{"compound": "(101)-oriented RaFAt surface", "space_group": "P4/nmm, no. 129", "system": "8.3 Å film", "method": "HISS", "remark": "doubtful: it includes the strain energy of another functional's geometry", "surface energy γ [J/m^2]": 0.3}
{"compound": "YPSe4", "system": "antimony substituting for phosphorus (Sb_P) in a sheet, 1 in 6", "method": "hybrid DFT (HSE06)", "ionization energy [eV]": 6.7}
{"compound": "Co7Ga", "space_group": "Fm-3m", "system": "Zn substituting for Ga, 1 in 4", "method": "DFT (LDA)", "mean density of states in a window of roughly ±0.4 eV centred on EF [states/eV per atom]": 1.539, "spin polarisation in the vicinity of the Fermi level [%]": -52.15, "total spin magnetic moment of the cell [μB]": 39.43, "largest local spin magnetic moment μ_spin [μB]": 1.450}
{"compound": "(110)-oriented YSc4Pd5 surface", "space_group": "P4/mmm, no. 123", "system": "4.7 Å film", "method": "DFT (r2SCAN)", "mean density of states in a window of roughly ±0.2 eV centred on EF [states/eV per atom]": 0.783}
{"compound": "SrPuO4", "space_group": "R-3m, no. 166", "system": "tantalum substituting for plutonium (Ta_Pu), 1 in 4", "method": "PET-OMat-S (machine-learned potential)", "energy of substitution [eV]": 0.8}
{"compound": "Ni2AuCu8", "space_group": "C2/m, no. 12", "method": "hybrid DFT (HSE06)", "remark": "doubtful: it includes the strain energy of another functional's geometry", "ΔHf [eV atom⁻¹]": 0.0}
{"compound": "ordered ZnGeP1.5As0.5", "space_group": "C2, no. 5", "method": "DFT (LDA)", "orientationally averaged effective hole mass (harmonic average) [mₑ]": 0.173}
{"compound": "(0001)-oriented TaIr3 surface", "space_group": "R-3m, no. 166", "system": "17.8 Å film", "method": "DFT (PBEsol)", "surface energy γ [J/m^2]": 3.0}
{"compound": "CsInBr2", "space_group": "C2/c, no. 15", "method": "DFT (PBEsol)", "ΔHf [eV atom⁻¹]": -1.3}
{"compound": "LaFeIrSi2", "space_group": "I-4m2, no. 119", "method": "PBEsol+DMFT", "largest long-lived d-shell local moment in the paramagnetic state [μB]": 0.262, "maximum equal-time d-shell moment [μB]": 1.725, "mass enhancement factor": 1.227}
{"compound": "HfSnGe2O8", "space_group": "Cmmm, no. 65", "method": "HISS", "calculated largest energy gap near the Fermi level [eV]": 5.059, "calculated electronic gap between occupied and empty levels [eV]": 5.059}
{"compound": "ordered In0.5Ga0.5Se0.125Te0.875", "space_group": "Pm, no. 6", "system": "neutral selenium-on-gallium antisite defect (Se_Ga) (site 3 of 4), 32-atom cell", "method": "HSE06+D3(BJ)", "calculated largest energy gap near the Fermi level [eV]": 0.304, "calculated electronic gap between occupied and empty levels [eV]": 0.000}
{"compound": "LiCdBO3", "space_group": "P-6", "system": "In substituting for Cd, 1 in 6", "method": "DFT (r2SCAN)", "energy of substitution [eV]": 0.9}
{"compound": "MgCd3Se4", "space_group": "P3m1", "system": "Sb substituting for Se (site 1 of 4), 1 in 16", "method": "mTASK", "remark": "doubtful: the moment doesn't fit the electron count, so bands are partly filled on this k-mesh", "total spin magnetic moment of the cell [μB]": 0.776, "largest local spin magnetic moment μ_spin [μB]": 0.222}
{"compound": "MgYAl", "space_group": "P31m", "method": "DFT (r2SCAN)", "mean density of states in a window of roughly ±0.4 eV centred on EF [states/eV per atom]": 0.327}
{"compound": "ordered Rb0.8K0.2F", "space_group": "I4/m, no. 87", "system": "cesium substituting for rubidium (Cs_Rb), 1 in 12", "method": "PET-OMAD-S+D3(BJ) (machine-learned potential)", "energy of substitution [eV]": 0.1}
{"compound": "TiW7", "space_group": "P4/mmm, no. 123", "system": "hafnium substituting for titanium (Hf_Ti), 1 in 4", "method": "GAM", "mean density of states in a window of roughly ±0.4 eV centred on EF [states/eV per atom]": 0.441}
{"compound": "FeZrAs2", "space_group": "P4/nmm, no. 129", "system": "neutral zirconium-on-iron antisite defect (Zr_Fe), 32-atom cell", "method": "vdW-DF-cx", "mean density of states in a window of roughly ±0.4 eV centred on EF [states/eV per atom]": 0.660}
{"compound": "ordered Ba0.5Ca0.5RhGe", "space_group": "P4mm, no. 99", "system": "silicon substituting for germanium (Si_Ge) (site 2 of 2), 1 in 8", "method": "DFT (PBEsol)", "energy of substitution [eV]": -0.3}
{"compound": "ordered Hf0.25Zr0.75SeH2", "space_group": "R3m, no. 160", "method": "hybrid DFT (HSE06)", "calculated E_gap [eV]": 0.9}
{"compound": "Cd3SnSe4", "space_group": "P4/mmm, no. 123", "system": "neutral tin-site vacancy (V_Sn), 32-atom cell", "method": "DFT (r2SCAN)", "average nearest-neighbor outward relaxation at the defect site [Å]": 0.053, "largest displacement of a host atom [Å]": 0.145}
{"compound": "VNi2Si3", "space_group": "P-4m2", "system": "neutral C interstitial, 24-atom cell, from the pure elements", "method": "PET-OMat-S (machine-learned potential)", "E_f [eV]": 1.8}
{"compound": "(010)-oriented Ca4PBr5 surface", "space_group": "C2/m, no. 12", "system": "8.3 Å film", "method": "DFT (PBEsol)", "ionization energy [eV]": 4.3}
{"compound": "Ti7Al", "space_group": "Fm-3m, no. 225", "system": "neutral titanium-site vacancy (V_Ti) (next to 12 Ti), 32-atom cell", "method": "DFT (PBEsol)", "mean density of states in a window of roughly ±0.4 eV centred on EF [states/eV per atom]": 1.425}